At the r²SCAN level, a Nb-on-Ga substitution in zinc-blende GaP in F-43m, no. 216 (defect charge of +2) shows a mean Bader charge per atom for 4 P atoms lying 2.4 Å from the defect center of -0.91 e and a mean Bader charge per atom for 12 Ga atoms lying 3.9 Å from the defect center of 0.80 e.